Computed values

Task: estimate the MEAM (force field) result for MnCo [Pmma] (at 2 GPa).
Answer: volume per atom 11.3 Å³/atom

Task: estimate the r2SCAN result for Zn₃HgW₂O₈ (zinc mercury tungsten oxide) [#1].
Answer: volume per atom 14.0 Å³/atom